ScAgSe2 in No. 164; r2SCAN shifted to the HSE06 gap; computed onset above band gap 0.68 eV; onset of direct absorption at 10 per μm 2.32 eV; direct absorption at 589 nm 0.00 per μm; efficiency of an ideal solar cell 0.5 μm thick by direct absorption 11.6 %
CuTlAsCl6 in No. 5; r2SCAN+rVV10 shifted to the HSE06 gap; computed onset above band gap 0.09 eV; onset of direct absorption at 10 per μm 2.14 eV; efficiency of an ideal solar cell 0.5 μm thick by direct absorption 19.4 %
Sn2BaTl2S4 in No. 12; r2SCAN+rVV10 shifted to the HSE06 gap; computed onset above band gap 0.02 eV; onset of direct absorption at 10 per μm 1.58 eV; direct absorption at 589 nm 12 per μm; efficiency of an ideal solar cell 0.5 μm thick by direct absorption 26.9 %
OsCs2S4 in No. 11; r2SCAN+rVV10 shifted to the HSE06 gap; computed onset above band gap 0.03 eV; onset of direct absorption at 10 per μm 1.60 eV; direct absorption at 589 nm 13 per μm; efficiency of an ideal solar cell 0.5 μm thick by direct absorption 31.5 %